When the aqueous half-reaction [VO(H2O)5]²⁺ + e⁻ ⇌ [V(OH)2(H2O)4]⁺ is calculated with ωB97M-V/SMD//B3LYP-D4 with no outer waters and a literature proton hydration energy (remark: this method missed its lab check; the method's mean absolute error on like measurements is 0.49 V), the standard reduction potential vs SHE is 0.68 V.

We ran r²SCAN-D4/SMD//B3LYP-D4 with no outer waters and a literature proton hydration energy on the aqueous half-reaction [AuCl2(H2O)2]⁺ + 2 e⁻ ⇌ [AuCl2]⁻ + 2 H2O (remark: the same calculation in ωB97M-V/SMD missed its lab check; the method's mean absolute error on like measurements is 0.26 V) and found that its standard reduction potential vs SHE is 1.47 V.

When the aqueous half-reaction [MoO2Cl2(OH)(H2O)]⁻ + H⁺ + e⁻ ⇌ [MoOCl2(OH)2(H2O)]⁻ is calculated with r²SCAN-D4/SMD//B3LYP-D4 with 12 explicit outer waters (remark: the method's mean absolute error on like measurements is 0.30 V), the standard reduction potential vs SHE is 0.01 V.

When the aqueous half-reaction [SnCl3(OH)3]²⁻ + 2 H⁺ + 2 e⁻ ⇌ [SnCl3(OH)]²⁻ + 2 H2O is calculated with LC-ωPBE-D3(BJ)/SMD//B3LYP-D4 with no outer waters (remark: the same calculation in ωB97M-V/SMD missed its lab check; the method's mean absolute error on like measurements is 0.44 V), the standard reduction potential vs SHE is 0.14 V.

When the aqueous half-reaction [SnF(H2O)5]³⁺ + 2 e⁻ ⇌ [SnF(H2O)3]⁺ + 2 H2O is calculated with PBE0-D3(BJ)/SMD//B3LYP-D4 with no outer waters and a literature proton hydration energy (remark: the same calculation in ωB97M-V/SMD missed its lab check; the method's mean absolute error on like measurements is 0.38 V), the standard reduction potential vs SHE is 1.11 V.

We ran PBE0-D3(BJ)/SMD//B3LYP-D4 with 12 explicit outer waters on the aqueous half-reaction [Ce(OH)(H2O)7]³⁺ + H2O + e⁻ ⇌ [Ce(OH)(H2O)8]²⁺ (remark: the method's mean absolute error on like measurements is 0.19 V) and found that its standard reduction potential vs SHE is 1.61 V.

When the aqueous half-reaction [CuO(H2O)4]⁺ + H2O + H⁺ + e⁻ ⇌ [Cu(OH)(H2O)5]⁺ is calculated with LC-ωPBE-D3(BJ)/SMD//B3LYP-D4 with no outer waters (remark: the same calculation in ωB97M-V/SMD missed its lab check; the method's mean absolute error on like measurements is 0.44 V), the standard reduction potential vs SHE is 2.29 V.

We ran PBE0-D3(BJ)/SMD//B3LYP-D4 with 12 explicit outer waters on the aqueous half-reaction [Cu(CH3S)(H2O)4]⁺ + e⁻ ⇌ [Cu(CH3S)(H2O)2] + 2 H2O (ligand, in any protonation state: methanethiolate) (remark: the method's mean absolute error on like measurements is 0.19 V; a structure keeps a stray imaginary mode) and found that its standard reduction potential vs SHE is 0.36 V.

When the aqueous half-reaction [RuF2(OH)2(H2O)2] + e⁻ ⇌ [RuF2(OH)2(H2O)2]⁻ is calculated with ωB97M-V/C-PCM//B3LYP-D4 with no outer waters and a literature proton hydration energy (remark: the same calculation in ωB97M-V/SMD missed its lab check), the standard reduction potential vs SHE is 0.28 V.

When the aqueous half-reaction [NiF2(H2O)4]⁺ + e⁻ ⇌ [NiF2(H2O)4] is calculated with PBE0-D3(BJ)/SMD//B3LYP-D4 with 12 explicit outer waters (remark: the method's mean absolute error on like measurements is 0.19 V), the standard reduction potential vs SHE is 2.60 V.

We ran ωB97M-V/SMD//B3LYP-D4 with no outer waters and a literature proton hydration energy on the aqueous half-reaction [Cu(C3H2O4)2(H2O)]²⁻ + e⁻ ⇌ [Cu(C3H2O4)2(H2O)]³⁻ (ligand, in any protonation state: malonate) (remark: this method missed its lab check; the method's mean absolute error on like measurements is 0.49 V) and found that its standard reduction potential vs SHE is -0.48 V.

When the aqueous half-reaction [Cu(NO3)2(H2O)4] + e⁻ ⇌ [Cu(NO3)2(H2O)2]⁻ + 2 H2O (ligand, in any protonation state: nitrate) is calculated with LC-ωPBE-D3(BJ)/SMD//B3LYP-D4 with no outer waters and a literature proton hydration energy (remark: the same calculation in ωB97M-V/SMD missed its lab check; the method's mean absolute error on like measurements is 0.44 V), the standard reduction potential vs SHE is 0.68 V.